Calculated properties

Compound	Space group	Functional	Result
BaIn2Te2Se2	Cccm	HSE06 with spin-orbit coupling	offset of the lowest direct bandgap above the fundamental bandgap (HSE06 hybrid functional with spin–orbit interaction) 0.23 eV; Eg(HSE06) − Eg(HSE06+SOC) 0.17 eV
MgHfS2	P63/mmc	HSE06 with spin-orbit coupling	offset of the lowest direct bandgap above the fundamental bandgap (HSE06 hybrid functional with spin–orbit interaction) 0.74 eV; Eg(HSE06) − Eg(HSE06+SOC) 0.02 eV
Ba2Ag2PbBi2Te4	P-3m1	HSE06 with spin-orbit coupling	offset of the lowest direct bandgap above the fundamental bandgap (HSE06 hybrid functional with spin–orbit interaction) 0.11 eV; Eg(HSE06) − Eg(HSE06+SOC) -0.42 eV
ordered FrSr0.75Ca0.25Bi	P-42m	HSE06 with spin-orbit coupling	offset of the lowest direct bandgap above the fundamental bandgap (HSE06 hybrid functional with spin–orbit interaction) 0.00 eV; Eg(HSE06) − Eg(HSE06+SOC) 0.40 eV
BaTh2P2Se2	I-4	HSE06 with spin-orbit coupling	offset of the lowest direct bandgap above the fundamental bandgap (HSE06 hybrid functional with spin–orbit interaction) 0.00 eV; Eg(HSE06) − Eg(HSE06+SOC) 0.12 eV
Cs2Ag2HgAs2	C2/m	HSE06 with spin-orbit coupling	offset of the lowest direct bandgap above the fundamental bandgap (HSE06 hybrid functional with spin–orbit interaction) 0.00 eV; Eg(HSE06) − Eg(HSE06+SOC) 0.03 eV
Sr2Sb2Te3	R-3m	HSE06 with spin-orbit coupling	offset of the lowest direct bandgap above the fundamental bandgap (HSE06 hybrid functional with spin–orbit interaction) 0.06 eV; Eg(HSE06) − Eg(HSE06+SOC) -0.48 eV; HSE06 band gap without SOC 0.00 eV
Pd3Sc2S6	Im-3m	HSE06 with spin-orbit coupling	offset of the lowest direct bandgap above the fundamental bandgap (HSE06 hybrid functional with spin–orbit interaction) 0.00 eV; Eg(HSE06) − Eg(HSE06+SOC) 0.08 eV
BiPa2S6	P-1	HSE06 with spin-orbit coupling	offset of the lowest direct bandgap above the fundamental bandgap (HSE06 hybrid functional with spin–orbit interaction) 0.11 eV; Eg(HSE06) − Eg(HSE06+SOC) -0.18 eV
cadmium telluride (CdTe)	P-3m1	HSE06 with spin-orbit coupling	offset of the lowest direct bandgap above the fundamental bandgap (HSE06 hybrid functional with spin–orbit interaction) 0.05 eV; Eg(HSE06) − Eg(HSE06+SOC) 0.26 eV
CuIn2AsSe2	I-4m2	HSE06 with spin-orbit coupling	offset of the lowest direct bandgap above the fundamental bandgap (HSE06 hybrid functional with spin–orbit interaction) 0.00 eV; Eg(HSE06) − Eg(HSE06+SOC) 0.08 eV
K3Ag3As2	R-3m	HSE06 with spin-orbit coupling	offset of the lowest direct bandgap above the fundamental bandgap (HSE06 hybrid functional with spin–orbit interaction) 0.00 eV; Eg(HSE06) − Eg(HSE06+SOC) 0.07 eV
wurtzite-kesterite Ag2ZnSiS4	-	HSE06 with spin-orbit coupling	offset of the lowest direct bandgap above the fundamental bandgap (HSE06 hybrid functional with spin–orbit interaction) 0.11 eV; Eg(HSE06) − Eg(HSE06+SOC) 0.01 eV
TiNb3O6	R-3	HSE06 with spin-orbit coupling	offset of the lowest direct bandgap above the fundamental bandgap (HSE06 hybrid functional with spin–orbit interaction) 0.18 eV; Eg(HSE06) − Eg(HSE06+SOC) 0.01 eV
bismuth monobromide (BiBr)	P-3m1	HSE06 with spin-orbit coupling	offset of the lowest direct bandgap above the fundamental bandgap (HSE06 hybrid functional with spin–orbit interaction) 0.24 eV; Eg(HSE06) − Eg(HSE06+SOC) -0.96 eV; HSE06 band gap without SOC 0.00 eV
TlAgPb2Te2	P3m1	HSE06 with spin-orbit coupling	offset of the lowest direct bandgap above the fundamental bandgap (HSE06 hybrid functional with spin–orbit interaction) 0.24 eV; Eg(HSE06) − Eg(HSE06+SOC) -0.44 eV; HSE06 band gap without SOC 0.00 eV